Calculated properties

| formula | symmetry | system | method | remark | result |
|---|---|---|---|---|---|
| the reaction MoN(PF3)* → Mo(PF3)* + N* on Mo/N-terminated β-Mo2N(001) | - | - | harmonic transition-state theory on RPBE//rev-vdW-DF2 | a ligand is bound by another atom than usual | log10(kf/s⁻¹) at 200 °C 2.3; log10(kf/s⁻¹) at 300 °C 4.1; log10(kf/s⁻¹) at 400 °C 5.4 |
| short-circuited IrO2(100)/Hf0.5Zr0.5O2(001)/IrO2(100) capacitor with a polar Pca2_1 film and O-terminated electrodes | - | 10 cation planes thick, ordered alloy, rutile IrO2 strained to fit the film, abrupt single-domain model, polarization counted from cubic fluorite | LDA on r2SCAN+rVV10 geometries | the same calculation in HSE06 missed its lab check; the film became distorted at an interface | electron barrier height for polarization directed away from the interface 3.11 eV; electron barrier Φe at the interface with positive bound polarization charge 1.21 eV; hole Schottky barrier height with polarization pointing away from the interface 0.85 eV; depth of the valence-band maximum below the electrode Fermi level (P toward the interface) 2.75 eV |
| Ti2CN | I4_1/amd, No. 141 | Ni substituting for C, an ordered alloy | r2SCAN meta-GGA | - | Bader charge on Ni -1.13 e; atomic magnetic moment of nickel 0 μB; relaxation volume ΔV_rel 7.3 Å³; closest Ni-Ti contact 2.27 Å |
| reaction Rh(acac)(CO)2* → Rh(acac)(CO)* + CO* on Rh(211) precovered with 1.7 acac per nm² | - | 1.78 nm² cell, acac: acetylacetonate | optB88-vdW//rev-vdW-DF2 | the same calculation in rev-vdW-DF2 missed its lab check on clean surfaces' barriers; it binds differently on the clean surface | TS energy shift, covered minus clean surface, gas-referenced 1.26 eV |
| amorphous In-Ga oxide (In:Ga = 1:2) | - | O atom (bonded to 2 In and 1 Ga at 1.87 to 2.15 Å), defect-free, quenched sample 8 | HSE06 on r2SCAN geometries | such values missed their lab check; a learned potential made the glass | ¹⁷O QCC (C_Q) 5.14 MHz |
| adsorbed cobalt cluster of 6 atoms on clean RuAl(110) | - | lowest form found, unreacted with the surface | RPBE | the same calculation in r2SCAN+rVV10 missed its lab check; a larger cell may hold a lower, longer shape | reaction energy for dissociation into adsorbed fragments of 4 and 2 atoms 0.90 eV |
| non-crystalline Ga-Zn oxide of metal composition Ga:Zn = 1:1 | - | O atom (bonded to 1 Ga and 3 Zn; 3.44 Å from the defect) at interstitial H (charge -1; as a hydroxyl; nearest metals Zn at 2.4 Å, Ga at 2.5 Å, Ga at 2.6 Å, Zn at 2.7 Å and Ga at 3.0 Å) | HSE06 on r2SCAN geometries | such values missed their lab check; a learned potential made the glass; metals trap two of the electrons; includes a lasting rearrangement of the glass | ¹⁷O QCC (C_Q) -3.49 MHz |
| NH2/H-terminated GaN(10-10) (one NH2 per surface Ga, one H per surface N) | - | reaction N-GaMe2* + N → N-GaMe(CH2)* + NH (hydrogen abstraction by a radical; following N-H* + GaMe3 → N-GaMe2* + CH4; the grafted Ga is bonded to one N and one NH2 of the surface), 0.99 nm² cell | r2SCAN+rVV10 | not checked against measurements | reaction energy from separated reactants to separated products 0.74 eV; ΔE (separated reactants → adsorbed products, before desorption) 0.51 eV; ΔE for desorption of the volatile product 0.23 eV |
| CH3 on Al/Ni-terminated NiAl(110) in the presence of preadsorbed Al(CH3) (5.3 × 10¹⁴ cm⁻²) | - | 0.94 nm² cell | optB88-vdW//rev-vdW-DF2 | the same calculation in rev-vdW-DF2 missed its lab check on clean surfaces | adsorption energy E_ads (negative = bound) -1.62 eV; E_ads − E_ads(clean surface), positive if weaker -0.03 eV |
| amorphous In-Zn oxide (In:Zn = 1:2) | - | Zn atom (bonded to 4 O; 3.42 Å from the defect) (the lower in coupling of 2 such) at an O vacancy holding one H (charge -1; as H on metal; the missing O was bonded to 4 Zn; nearest metals Zn at 1.8 Å, Zn at 1.8 Å, Zn at 2.0 Å, Zn at 2.1 Å and Zn at 2.9 Å) | r2SCAN meta-GGA | such values missed their lab check; a learned potential made the glass; it may ionize in a larger cell; metals trap two of the electrons, and in HSE06 such forms are almost never as stable as charge +1 | ⁶⁷Zn quadrupolar coupling constant C_Q -22.2 MHz; asymmetry parameter η of the electric field gradient tensor 0.17 |
| gaseous Ti(CF3)4 | - | name: tetrakis(trifluoromethyl)titanium | ωB97M-V//ωB97X-D3(BJ) | - | F 2p AO contribution to the ionized MO (vertical ionization) 46 %; C 2p AO contribution to the ionized MO (vertical ionization) 27 %; Ti 4s AO contribution to the ionized MO (vertical ionization) 13 %; C 2s AO contribution to the ionized MO (vertical ionization) 9 %; proportion of the orbital losing an electron on vertical ionization that is not described by the free atoms' occupied shells 4 %; RMS radius of the orbital vacated by vertical ionization 2.4 Å |
| monoclinic Ga2O3 | - | Zn–Zn defect pair (Zn_Ga–Zn_Ga), charge -1, spin 1/2, on the Ga site with 4 O at a mean 1.84 Å and the Ga site with 4 O at a mean 1.84 Å, about Cs symmetry, nucleus: Ga with 6 O at 1.89 to 2.11 Å, 3.54 Å from the atom with the most spin | HSE06 hybrid DFT | the isotropic part lacks core polarization | ⁶⁹Ga A-tensor eigenvalue of least magnitude -3.17 MHz; ⁶⁹Ga A-tensor eigenvalue of intermediate magnitude -4.41 MHz; principal value of A(⁶⁹Ga) with the greatest magnitude -4.45 MHz |